Computed values

Compound	Space group	Case	Theory	Result
ZrTaCoSi2	I-4m2	(100) surface, 5.7 Å film	PBEsol	D(E) averaged from about 0.2 eV below to about 0.2 eV above E<sub>F</sub> 0.883 states/eV per atom; largest single-site spin moment (m<sub>max</sub>) 0.000 Bohr magnetons
Ru2Co5	-	(0001) film, about 14 Å thick ({111} on the underlying cubic axes), with Fe for the outermost Ru	r2SCAN	electron work function 4.7 eV